Relaxed structures from a DFT study of interstitial O at the C core of the 90° Shockley partial in SiC (F-43m)

They can include metastable forms and reference structures, such as a clean host or a free molecule. Learned potentials proposed many of the starting structures, and made any amorphous part.

The defect in the dipole's cell (C288OSi288), relaxed in r2SCAN:
577
Lattice="15.0888 -15.1411 0.0158 16.9147 15.1411 -0.0209 0 0 12.3218" pbc="T T T"
C 12.051 -10.414 0.01
Si 13.834 -9.778 0.009
C 8.442 -7.879 0.018
C 13.824 -7.881 0.007
Si 15.609 -7.253 0.006
C 15.65 -5.361 0.006
C 20.93 -5.376 0.004
Si 22.701 -4.776 0.016
Si 6.601 -4.692 0.012
Si 17.438 -4.73 0.003
C 22.749 -2.871 0.015
C 27.846 -2.919 -0.002
C 6.525 -2.802 0.006
C 12.198 -2.823 0.001
C 17.552 -2.838 0.002
Si 2.874 -2.193 0.01
Si 14.037 -2.197 0.004
C 2.614 -0.306 0.031
C 14.296 -0.314 0.006
Si 0.809 0.323 0.001
Si 16.094 0.325 -0.004
Si 6.049 0.362 0.017
C 16.274 2.213 0.006
C 27.26 2.158 0.003
Si 18.072 2.85 0.01
Si 29.037 2.829 -0.009
Si 12.822 2.896 0.002
C 18.151 4.739 0.01
C 23.543 4.687 0.036
C 12.867 4.761 0.006
Si 25.347 5.332 0.006
Si 14.628 5.378 0.006
Si 19.946 5.368 0.018
C 9.341 7.238 -0.006
C 14.637 7.254 0.005
C 19.964 7.263 0.007
Si 11.106 7.847 0.016
Si 16.4 7.891 0.002
Si 21.755 7.893 0.009
C 11.085 9.708 0.039
C 16.364 9.777 -0.006
C 21.731 9.794 -0.003
Si 12.829 10.354 -0.001
Si 18.127 10.413 -0.007
C 18.03 12.302 -0.017
Si 10.913 0.498 0.139
C 21.618 2.258 0.076
Si 23.521 2.759 0.078
Si 24.524 -2.321 0.155
Si 21.389 0.409 0.182
C 25.044 -0.5 0.601
Si 8.812 0.504 1.167
C 26.579 -0.496 1.309
C 9.411 -2.731 1.449
C 13.05 -12.934 1.543
Si 14.812 -12.294 1.548
C 14.737 -10.405 1.548
C 20.03 -10.366 1.53
Si 16.505 -9.77 1.547
C 11.13 -7.885 1.547
C 16.492 -7.883 1.545
C 21.777 -7.882 1.535
Si 12.93 -7.253 1.548
Si 23.547 -7.293 1.544
Si 18.262 -7.249 1.544
C 12.968 -5.351 1.548
C 18.294 -5.366 1.544
C 23.543 -5.443 1.549
C 7.551 -5.293 1.548
Si 20.069 -4.751 1.546
Si 9.369 -4.659 1.509
Si 14.775 -4.729 1.547
C 20.148 -2.864 1.546
C 14.883 -2.836 1.549
Si 26.965 -2.33 1.544
Si 11.339 -2.152 1.528
Si 16.7 -2.203 1.543
C 16.925 -0.314 1.54
Si 18.732 0.326 1.539
Si 30.173 0.313 1.504
C 3.259 2.23 1.532
C 13.645 2.218 1.544
C 8.447 2.317 1.466
Si 26.261 2.726 1.55
Si 4.981 2.904 1.516
Si 10.199 2.943 1.525
Si 15.42 2.851 1.548
C 15.494 4.737 1.547
C 26.239 4.667 1.54
C 10.22 4.791 1.537
Si 6.697 5.402 1.506
Si 11.99 5.377 1.544
Si 17.272 5.374 1.55
C 17.29 7.264 1.544
Si 13.749 7.871 1.545
Si 19.069 7.9 1.546
C 13.717 9.747 1.542
C 19.04 9.794 1.537
Si 15.464 10.396 1.533
Si 20.821 10.436 1.536
C 15.372 12.281 1.517
Si 17.109 12.933 1.52
C 16.887 14.824 1.515
Si 11.128 -9.804 1.552
Si 7.545 -7.226 1.561
Si 25.295 -4.841 1.614
C 3.825 -2.81 1.554
Si 21.913 -2.252 1.559
Si 5.61 -2.142 1.568
C 22.12 -0.364 1.628
C 5.335 -0.256 1.613
C 11.756 -0.301 1.59
Si 3.479 0.345 1.562
Si 13.499 0.327 1.562
C 18.939 2.216 1.558
Si 20.755 2.877 1.603
C 20.829 4.758 1.579
Si 22.649 5.342 1.578
C 11.991 7.238 1.552
C 22.666 7.262 1.554
C 25.265 -3 1.698
C 24.367 2.107 1.662
Si 23.902 0.231 1.879
C 9.091 -0.277 2.894
Si 27.406 0.264 2.947
Si 8.602 -2.104 3.022
C 29.282 -0.336 3.003
Si 7.577 2.946 3.014
C 7.579 4.8 3.041
Si 14.468 12.917 3.047
C 15.713 -12.925 3.087
Si 17.463 -12.285 3.091
C 12.049 -10.421 3.088
C 17.394 -10.401 3.086
Si 13.833 -9.782 3.087
Si 19.149 -9.76 3.08
C 8.441 -7.881 3.098
C 13.824 -7.886 3.086
C 19.133 -7.887 3.082
Si 15.608 -7.256 3.085
Si 20.897 -7.274 3.078
Si 10.236 -7.23 3.085
C 15.647 -5.365 3.085
C 20.906 -5.416 3.082
C 10.258 -5.301 3.072
Si 22.673 -4.845 3.084
Si 12.082 -4.704 3.088
Si 17.433 -4.734 3.085
Si 6.653 -4.633 3.095
C 22.677 -3.017 3.079
C 27.854 -2.907 3.088
C 12.166 -2.806 3.098
C 17.534 -2.845 3.085
C 6.647 -2.666 3.092
Si 2.867 -2.195 3.087
Si 14.024 -2.191 3.093
Si 19.322 -2.219 3.087
C 2.623 -0.305 3.086
C 14.29 -0.308 3.117
C 19.525 -0.327 3.089
Si 0.822 0.325 3.067
Si 10.864 0.344 3.093
Si 16.092 0.327 3.099
Si 21.316 0.286 3.114
C 11.014 2.234 3.06
C 16.274 2.215 3.091
C 21.638 2.179 3.138
C 27.241 2.164 3.059
C 5.821 2.352 3.068
Si 29.03 2.82 3.057
Si 12.788 2.851 3.079
Si 18.069 2.853 3.098
C 12.847 4.731 3.083
C 18.152 4.747 3.093
C 23.541 4.688 3.135
Si 25.349 5.331 3.088
Si 9.343 5.396 3.071
Si 14.617 5.362 3.085
Si 19.944 5.389 3.109
C 9.34 7.248 3.075
C 14.63 7.243 3.084
C 19.97 7.286 3.094
Si 11.11 7.841 3.095
Si 16.396 7.885 3.083
Si 21.77 7.915 3.091
C 11.096 9.692 3.116
C 16.361 9.772 3.074
C 21.762 9.836 3.078
Si 12.831 10.355 3.085
Si 18.124 10.412 3.074
C 18.027 12.299 3.062
Si 6.012 0.501 3.215
Si 23.524 2.763 3.196
Si 24.361 -2.352 3.253
C 23.85 -0.518 3.737
Si 8.105 0.509 4.25
C 22.318 -0.502 4.443
C 26.749 -0.383 4.528
C 8.436 2.318 4.549
C 13.037 -12.938 4.618
Si 14.807 -12.3 4.626
C 14.733 -10.409 4.628
C 20.029 -10.364 4.629
Si 11.148 -9.78 4.629
Si 16.503 -9.774 4.627
C 11.14 -7.872 4.624
C 16.489 -7.887 4.626
C 21.779 -7.883 4.618
Si 18.26 -7.255 4.622
Si 23.55 -7.291 4.63
Si 7.543 -7.229 4.639
Si 12.935 -7.248 4.625
C 12.973 -5.352 4.623
C 18.29 -5.375 4.624
C 23.551 -5.437 4.631
C 7.55 -5.298 4.634
Si 20.064 -4.767 4.622
Si 9.365 -4.662 4.624
Si 14.776 -4.73 4.625
C 20.14 -2.892 4.622
C 3.807 -2.828 4.623
C 14.885 -2.841 4.627
C 9.403 -2.734 4.62
Si 21.914 -2.331 4.608
Si 26.969 -2.276 4.615
Si 16.695 -2.203 4.627
Si 5.575 -2.143 4.629
C 16.926 -0.316 4.634
Si 3.417 0.336 4.646
Si 18.721 0.322 4.626
Si 30.154 0.31 4.564
C 3.252 2.23 4.621
C 13.631 2.22 4.627
C 18.937 2.214 4.637
Si 15.415 2.849 4.628
Si 26.338 2.807 4.634
Si 4.976 2.909 4.62
Si 10.193 2.897 4.598
C 15.489 4.736 4.628
C 20.831 4.737 4.646
C 26.278 4.713 4.622
C 10.216 4.761 4.605
Si 6.698 5.397 4.592
Si 11.984 5.364 4.624
Si 17.268 5.372 4.632
C 11.991 7.227 4.63
C 17.287 7.262 4.626
C 22.662 7.266 4.635
Si 13.749 7.864 4.624
Si 19.065 7.899 4.63
C 13.721 9.738 4.619
C 19.035 9.789 4.618
Si 15.464 10.397 4.612
Si 20.814 10.427 4.616
C 15.374 12.287 4.594
Si 17.112 12.934 4.598
C 16.89 14.826 4.581
Si 25.309 -4.837 4.667
C 25.29 -2.987 4.714
Si 11.296 -2.155 4.653
C 5.162 -0.281 4.681
C 11.573 -0.271 4.697
Si 13.432 0.339 4.654
C 24.557 2.141 4.74
Si 20.763 2.84 4.654
Si 22.643 5.349 4.656
Si 25.007 0.253 4.933
C 7.824 -0.284 5.961
Si 21.517 0.263 6.038
C 27.857 -2.923 6.15
Si 8.319 -2.137 6.094
C 19.629 -0.334 6.111
C 29.366 -0.34 6.12
Si 27.573 0.26 6.069
C 5.872 2.255 6.144
Si 7.586 2.931 6.102
C 7.578 4.785 6.126
Si 9.345 5.377 6.144
C 9.344 7.228 6.148
C 18.03 12.303 6.145
Si 14.477 12.907 6.134
C 15.706 -12.925 6.169
Si 17.456 -12.285 6.171
C 12.053 -10.414 6.17
C 17.393 -10.397 6.168
Si 13.835 -9.778 6.17
Si 19.147 -9.744 6.162
C 8.442 -7.879 6.179
C 13.824 -7.882 6.168
C 19.138 -7.87 6.162
Si 15.608 -7.254 6.167
Si 20.908 -7.259 6.159
Si 10.241 -7.239 6.165
C 15.647 -5.363 6.167
C 20.933 -5.386 6.162
C 10.273 -5.327 6.152
Si 22.71 -4.803 6.17
Si 6.6 -4.692 6.173
Si 12.091 -4.715 6.164
Si 17.434 -4.734 6.164
C 22.769 -2.921 6.162
C 6.524 -2.802 6.167
C 12.196 -2.824 6.164
C 17.541 -2.843 6.164
Si 2.874 -2.192 6.172
Si 14.033 -2.197 6.167
Si 19.339 -2.219 6.153
C 2.614 -0.306 6.192
C 14.29 -0.314 6.172
Si 0.809 0.323 6.163
Si 16.087 0.325 6.165
Si 6.049 0.361 6.178
C 16.272 2.214 6.17
C 21.685 2.164 6.157
C 27.268 2.156 6.161
C 11.068 2.343 6.155
Si 18.072 2.849 6.173
Si 23.544 2.76 6.225
Si 29.043 2.829 6.151
Si 12.82 2.896 6.165
C 18.149 4.74 6.174
C 23.547 4.686 6.192
C 12.865 4.761 6.168
Si 25.351 5.333 6.166
Si 14.626 5.378 6.168
Si 19.945 5.364 6.183
C 14.635 7.255 6.167
C 19.963 7.261 6.173
Si 11.109 7.838 6.17
Si 16.398 7.892 6.165
Si 21.754 7.892 6.173
C 11.093 9.695 6.187
C 16.363 9.778 6.156
C 21.73 9.793 6.159
Si 12.833 10.349 6.155
Si 18.126 10.415 6.156
Si 24.54 -2.341 6.299
Si 10.912 0.498 6.302
C 25.082 -0.519 6.708
Si 8.812 0.503 7.328
C 26.598 -0.506 7.458
C 9.411 -2.732 7.611
C 22.194 -0.393 7.593
C 8.446 2.316 7.627
C 13.05 -12.935 7.705
Si 14.811 -12.295 7.71
C 14.736 -10.405 7.709
C 20.029 -10.369 7.691
Si 11.13 -9.803 7.712
Si 16.505 -9.771 7.708
C 11.13 -7.885 7.708
C 16.492 -7.884 7.706
C 21.777 -7.889 7.695
Si 12.93 -7.253 7.709
Si 18.263 -7.251 7.704
Si 23.552 -7.314 7.7
Si 7.544 -7.229 7.722
C 23.556 -5.475 7.698
C 12.968 -5.352 7.709
C 18.296 -5.369 7.703
C 7.55 -5.296 7.71
Si 20.073 -4.757 7.701
Si 9.368 -4.66 7.67
Si 14.774 -4.729 7.708
C 20.16 -2.871 7.694
C 3.824 -2.81 7.716
C 14.883 -2.836 7.712
Si 21.943 -2.289 7.682
Si 26.981 -2.34 7.694
Si 11.339 -2.152 7.69
Si 16.7 -2.203 7.704
Si 5.609 -2.143 7.729
C 16.94 -0.316 7.697
Si 3.478 0.344 7.724
Si 13.499 0.328 7.726
Si 18.765 0.314 7.67
Si 30.171 0.312 7.669
C 3.258 2.229 7.694
C 13.644 2.219 7.707
C 18.958 2.202 7.705
Si 26.269 2.727 7.707
Si 20.793 2.807 7.717
Si 4.98 2.902 7.677
Si 10.198 2.943 7.687
Si 15.42 2.852 7.71
C 15.492 4.738 7.709
C 20.845 4.711 7.719
C 26.243 4.667 7.699
C 10.219 4.79 7.699
Si 22.654 5.33 7.734
Si 6.696 5.396 7.667
Si 11.988 5.377 7.706
Si 17.271 5.373 7.711
C 11.989 7.238 7.714
C 17.288 7.263 7.707
C 22.666 7.254 7.714
Si 13.747 7.872 7.707
Si 19.068 7.897 7.708
C 13.715 9.748 7.704
C 19.039 9.792 7.699
Si 15.462 10.397 7.695
Si 20.82 10.434 7.698
C 15.372 12.282 7.68
Si 17.109 12.933 7.683
C 16.885 14.823 7.678
Si 25.306 -4.868 7.759
C 25.296 -3.035 7.823
C 5.335 -0.256 7.774
C 11.756 -0.3 7.754
C 24.386 2.103 7.804
Si 23.966 0.216 7.949
C 9.091 -0.278 9.056
Si 21.367 0.266 9.101
Si 27.392 0.259 9.122
C 15.712 -12.925 9.249
C 12.048 -10.422 9.249
C 17.393 -10.402 9.247
Si 13.832 -9.782 9.248
Si 19.148 -9.762 9.241
C 13.824 -7.886 9.247
C 19.132 -7.89 9.242
Si 15.609 -7.255 9.246
Si 20.896 -7.28 9.238
Si 10.236 -7.231 9.246
C 15.65 -5.365 9.246
C 20.908 -5.424 9.24
C 10.258 -5.302 9.233
Si 22.683 -4.882 9.226
Si 12.083 -4.704 9.249
Si 17.437 -4.734 9.243
C 22.716 -3.073 9.189
C 17.545 -2.845 9.242
Si 2.866 -2.195 9.249
Si 19.339 -2.223 9.233
Si 8.601 -2.104 9.184
C 2.621 -0.305 9.248
C 19.572 -0.335 9.227
C 29.274 -0.337 9.167
Si 0.82 0.324 9.23
C 11.013 2.235 9.223
C 16.283 2.214 9.247
C 27.237 2.16 9.222
C 5.82 2.351 9.229
Si 18.082 2.846 9.246
Si 29.027 2.817 9.219
Si 7.576 2.945 9.176
Si 12.787 2.853 9.241
C 12.845 4.733 9.246
C 18.157 4.739 9.248
C 7.579 4.799 9.203
Si 25.35 5.326 9.249
Si 9.342 5.394 9.234
Si 14.616 5.364 9.247
C 9.339 7.246 9.241
C 14.628 7.245 9.246
C 19.975 7.269 9.247
Si 16.394 7.885 9.245
Si 21.771 7.908 9.249
C 16.359 9.772 9.237
C 21.762 9.832 9.238
Si 12.828 10.356 9.249
Si 18.122 10.411 9.236
C 18.025 12.299 9.224
Si 14.465 12.917 9.212
Si 17.462 -12.286 9.253
C 8.441 -7.884 9.258
Si 6.652 -4.635 9.255
C 27.85 -2.906 9.253
C 12.167 -2.805 9.259
C 6.646 -2.668 9.253
Si 14.028 -2.191 9.255
C 14.299 -0.307 9.278
Si 10.863 0.345 9.255
Si 16.107 0.326 9.255
C 21.661 2.146 9.292
Si 23.537 2.746 9.347
C 23.545 4.676 9.292
Si 19.954 5.364 9.255
Si 11.109 7.84 9.259
C 11.094 9.691 9.28
Si 24.414 -2.407 9.353
Si 6.012 0.501 9.376
C 23.973 -0.597 9.682
C 22.51 -0.63 10.268
Si 8.104 0.509 10.412
Si 21.955 -2.39 10.707
C 26.724 -0.382 10.706
Si 30.147 0.309 10.729
C 8.436 2.319 10.711
C 16.885 14.826 10.743
C 13.034 -12.938 10.781
Si 14.805 -12.3 10.787
C 14.733 -10.409 10.789
C 20.028 -10.364 10.791
Si 11.145 -9.783 10.791
Si 16.502 -9.773 10.788
C 11.139 -7.873 10.785
C 16.49 -7.886 10.787
C 21.778 -7.882 10.78
Si 18.261 -7.254 10.783
Si 23.548 -7.288 10.797
Si 7.543 -7.231 10.799
Si 12.935 -7.248 10.786
C 12.975 -5.351 10.784
C 18.293 -5.372 10.784
C 23.545 -5.432 10.8
C 7.55 -5.299 10.795
Si 20.068 -4.766 10.779
Si 25.305 -4.834 10.837
Si 9.365 -4.663 10.785
Si 14.779 -4.729 10.786
C 20.159 -2.882 10.773
C 3.807 -2.829 10.784
C 14.893 -2.839 10.787
C 9.404 -2.734 10.781
Si 26.96 -2.271 10.783
Si 11.297 -2.154 10.814
Si 16.708 -2.202 10.784
Si 5.575 -2.144 10.789
C 5.162 -0.282 10.843
C 16.952 -0.316 10.788
Si 3.417 0.336 10.806
Si 13.436 0.339 10.812
Si 18.756 0.326 10.772
C 3.252 2.23 10.782
C 13.634 2.22 10.785
C 18.942 2.211 10.792
Si 15.42 2.848 10.785
Si 20.761 2.825 10.816
Si 26.326 2.799 10.796
Si 4.976 2.909 10.781
Si 10.192 2.898 10.76
C 15.492 4.735 10.787
C 20.836 4.726 10.8
C 26.274 4.709 10.784
C 10.215 4.763 10.77
Si 22.646 5.341 10.814
Si 6.698 5.398 10.754
Si 11.983 5.367 10.788
Si 17.272 5.369 10.788
C 11.988 7.231 10.797
C 17.288 7.259 10.784
C 22.663 7.26 10.794
Si 13.747 7.866 10.787
Si 19.068 7.892 10.785
C 13.717 9.74 10.784
C 19.036 9.784 10.775
Si 15.461 10.398 10.774
Si 20.814 10.425 10.776
C 15.369 12.287 10.759
Si 17.108 12.934 10.761
C 25.281 -2.986 10.882
C 11.576 -0.27 10.857
C 24.542 2.132 10.897
Si 24.937 0.233 11.087
O 22.635 0.076 11.481
C 7.824 -0.284 12.122
Si 27.553 0.263 12.234
C 15.707 -12.925 12.33
Si 17.456 -12.284 12.332
C 17.394 -10.396 12.329
Si 19.147 -9.742 12.323
C 19.138 -7.867 12.324
Si 20.908 -7.253 12.321
Si 10.241 -7.24 12.326
C 10.273 -5.327 12.313
Si 12.092 -4.715 12.324
Si 19.356 -2.214 12.318
Si 8.32 -2.137 12.255
C 19.625 -0.316 12.299
C 29.354 -0.338 12.284
C 5.872 2.257 12.305
C 11.07 2.343 12.316
Si 7.586 2.933 12.263
C 7.578 4.788 12.288
Si 9.344 5.384 12.308
Si 14.469 12.909 12.299
